DFT results

inward boron diffusion at ScSi(010) (Sc-terminated) (axes c < a < b, 1.7 B atoms/nm², from its most stable site up to 2.15 Å deep to that 2.15 to 4.3 Å deep) was studied in BEEF-vdW on rescaled rev-vdW-DF2 geometries (remark: not checked against measurements; run without spin, though it may be magnetic; metastable, as a structure with a displaced host atom lies over 1 eV lower; the saddle leads to a state with a displaced host atom; not the effective barrier, as the route passes a lower minimum that would trap the atom), where its saddle-point energy relative to the initial site, ZPE not included equals 0.75 eV.
Within r²SCAN+rVV10 on rescaled rev-vdW-DF2 geometries, inward diffusion of N on Mo/Si-terminated MoSi2 (110) (tetragonal) (initial state: most stable subsurface site down to 2.15 Å, final state: most stable site 2.15–4.3 Å deep, moving atom: the most weakly adsorbed of 3 N per cell (5.6 nm⁻²), others remain adsorbed) (remark: not checked against measurements; metastable, as a structure with another adatom moved lies lower; not the effective barrier, as the route passes a lower minimum that would trap the atom) is found to have a saddle-point energy relative to the initial site, ZPE not included of 2.44 eV.
out-diffusion of fluorine at the (100) face of molybdenum (10.1 F/nm² adlayer (8/cell), weakest-bound atom, 2.15–4.3 Å deep → subsurface ≤ 2.15 Å deep, most stable site of each range, rest on the surface) was studied in rev-vdW-DF2 (remark: not checked against measurements; not the effective barrier, as the route passes a lower minimum that would trap the atom), where its saddle-point energy relative to the initial site, ZPE not included equals 0.07 eV.
outward diffusion of Cl at the Si-terminated NbSi2(10-12) surface (1.0 Cl atoms/nm², from its most stable site up to 2.15 Å deep to that on the surface) was studied in RPBE on rescaled rev-vdW-DF2 geometries (remark: not checked against measurements; a host atom moved far off its site; metastable, as a structure with a displaced host atom lies over 1 eV lower; a lower route may have been missed; not the effective barrier, as the route passes a lower minimum that would trap the atom), where its saddle-point energy relative to the initial site, ZPE not included equals 0.12 eV.
Within BEEF-vdW on rescaled rev-vdW-DF2 geometries, outward hopping of Si atoms at the NiAl(110) surface with Al/Ni termination (1.4 silicon atoms per square nanometre, from its most stable site 2.15 to 4.3 Å down to its most stable site on the surface) (remark: not checked against measurements; metastable, as a structure with a displaced host atom lies over 1 eV lower; not the effective barrier, as the route passes a lower minimum that would trap the atom) is found to have a saddle-point energy relative to the initial site, ZPE not included of 0.06 eV.
O out-diffusion at the stepped Rh(211) surface (1.4 O/nm², most stable site at 2.15–4.3 Å depth → most stable site at depth ≤ 2.15 Å) was studied in RPBE on rescaled rev-vdW-DF2 geometries (remark: not checked against measurements; not the effective barrier, as the route passes a lower minimum that would trap the atom), where its saddle-point energy relative to the initial site, ZPE not included equals 1.14 eV.
inward phosphorus diffusion at CoSi2(111) (Si-terminated) (2.0 P/nm², most stable site at depth ≤ 2.58 Å → most stable site at 2.58–5.16 Å depth) was studied in rev-vdW-DF2 (remark: not checked against measurements; the thin clean slab is slightly more stable with its upper planes slid; metastable, as a structure with a displaced host atom lies over 1 eV lower; a whole plane shifted sideways, so it may depend on the slab's size; a lower minimum on the outer side makes the barrier from there higher; the saddle leads to a state with a displaced host atom; not the effective barrier, as the route passes a lower minimum that would trap the atom), where its saddle-point energy relative to the initial site, ZPE not included equals 0.60 eV.
F diffusion into the Ni/Si-terminated NiSi(010) surface (lattice setting b < a < c, 1.7 × 10¹⁴ F atoms/cm², initial state the most stable site at depth ≤ 2.15 Å, final state the most stable site at depth 2.15–4.3 Å) was studied in RPBE on rescaled rev-vdW-DF2 geometries (remark: not checked against measurements; metastable, as a structure with a displaced host atom lies lower; a lower route may have been missed; the saddle leads to a state with a displaced host atom; not the effective barrier, as the route passes a lower minimum that would trap the atom), where its saddle-point energy relative to the initial site, ZPE not included equals 0.68 eV.
Within rev-vdW-DF2, B diffusion into the Co/Si-terminated CoSi(100) surface (1.3 B/nm², most stable site at depth ≤ 2.15 Å → most stable site at 2.15–4.3 Å depth) (remark: not checked against measurements; a host atom moved far off its site; metastable, as a structure with a displaced host atom lies lower; the saddle leads to a state with a displaced host atom; not the effective barrier, as the route passes a lower minimum that would trap the atom) is found to have a saddle-point energy relative to the initial site, ZPE not included of 0.77 eV.
outward migration of F at the Si-terminated (111) face of C54-phase TiSi2 (axes a < b < c, the most weakly bound atom of an adsorbed layer of 4.4 F atoms/nm² (3 per cell), with the others left on the surface, from its most stable site up to 2.15 Å deep to that on the surface) was studied in BEEF-vdW on rescaled rev-vdW-DF2 geometries (remark: not checked against measurements; the clean surface is partly reconstructed; a lower route may have been missed; the saddle leads to a state with another adatom moved; not the effective barrier, as the route passes a lower minimum that would trap the atom), where its saddle-point energy relative to the initial site, ZPE not included equals 0.01 eV.
inward diffusion of H at the TiN(100) surface (9.8 hydrogen adatoms per square nanometer (7 per cell), all left on the surface but the most weakly bound, which moves from its best surface site to its best buried site no deeper than 2.15 Å) was studied in r²SCAN+rVV10 on rescaled rev-vdW-DF2 geometries (remark: not checked against measurements; metastable, as a structure with two adatoms bonded lies lower; the saddle leads to a state with another adatom moved; not the effective barrier, as the route passes a lower minimum that would trap the atom), where its saddle-point energy relative to the initial site, ZPE not included equals 1.83 eV.
B diffusion in θ-CuAl2 toward the Al-terminated (001) surface (1.4 B atoms/nm², from the most stable subsurface site within 2.15 Å of the surface to the most stable surface site) was studied in BEEF-vdW on rescaled rev-vdW-DF2 geometries (remark: not checked against measurements; the highest saddle may be that of a move along the surface; not the effective barrier, as the route passes a lower minimum that would trap the atom), where its saddle-point energy relative to the initial site, ZPE not included equals 0.61 eV.